Computed values

AlHgInS4 [I-4] by r2SCAN+rVV10 → magnetic moment 0.00 μB per atom
CaZn2 [P63/mmc] by r²SCAN → formation energy -0.30 eV/atom [experiment: CaZn2 (Imma): formation enthalpy = -22.5 kcal/mol (298 K)]